an AgSn2Bi(0 0 1) slab (Cmcm) (8.5 Å thick film) was studied in GGA-PBEsol (remark: doubtful), where its vacuum work function equals 4.3 eV.
Within LDA, a NiSeS(0 0 1) slab (P213) (11.3 Å thick film) is found to have a vacuum work function of 5.0 eV.
The (10-10) surface of WCo (P63/mmc) (4.1 Å film) was studied in GGA-PBEsol, where its vacuum work function equals 4.7 eV.
Within GGA-PBEsol, a Pd2Ni(1 0 0) slab (I4/mmm) (6.8 Å thick film) is found to have a vacuum work function of 4.7 eV.